Computed values

Pt on Si's site near the interface of SiO2 on Si(001) (model 3), 3.4 Å into the Si from interface 1 by r2SCAN (remark: one site in one model; one charge is only metastable) => ε(+1/0) − E_VBM, Si -0.18 eV, ε(-1/-2) − E_VBM, Si 1.04 eV
Si-site N complexed with H in the vicinity of the Si(001)–HfO2 interface, 2.1 Å into the Si from interface 1, the upper (001) face of Si against HfO2 by r2SCAN (remark: one site in one model; one charge is only metastable; includes a wider rearrangement of the stack; its depth differs with its charge; the same calculation in HSE06 missed its lab check) => ε(+2/0) − E_VBM, Si -0.04 eV, ε(+1/0) − E_VBM, Si -0.45 eV